## Na4Mn2Sc3RhO10 in P3m1
DFT-HSE06 results
net moment: 0.0 μB/atom

## orthorhombic Co2Ga5Li2Rh2 in #63
DFT-PBEsol results
shear modulus: 50 GPa
Young's modulus: 133 GPa

## tetragonal MgMnTa2 in #123
DFT-r2SCAN results
density: 10.88 g/cm³
energy above competing phases: 132 meV/atom
cohesive energy: 5.15 eV/atom
states at Fermi level: 0.59 per eV per atom

## CoRhGe in Pnma, no spin
DFT-r2SCAN results
energy of formation: -0.1 eV/atom

## monoclinic Br2CaCl4Gd2KO5Y3 in #8
DFT-HSE06 results
net moment: 0.0 μB/atom

## tetragonal BiMgNaSeSr in #129
vdW-DF3-opt2 results
energy of formation: -1.1 eV/atom

## tetragonal BaK2Te2 in #129
r2SCAN+rVV10 results
shear modulus: 12 GPa
Young's modulus: 31 GPa

## orthorhombic InMo2Ti in #36
DFT-r2SCAN results
volume: 18 Å³/atom